a-HfO₂/a-InGa₃Zn₂O₈ interface with a nearby oxygen vacancy, 4.4 Å into the amorphous HfO2 from interface 1, at a site bonded to 3 Hf; HISS (remark: one site in one model; one charge is only metastable; the same calculation in HSE06 missed its lab check); transition level above valence band of amorphous InGa3Zn2O8 (+1/0) 5.26 eV
a-Al₂O₃/a-InGa₃Zn₂O₈ interface with a nearby oxygen vacancy, 2.8 Å into the amorphous InGa3Zn2O8 from interface 2, at a site bonded to 3 Ga + 1 Zn; TASK (remark: one site in one model; a metastable level in HSE06; the glass itself may hold the carrier; the same calculation in HSE06 missed its lab check); transition level above valence band of amorphous InGa3Zn2O8 (+1/0) 1.75 eV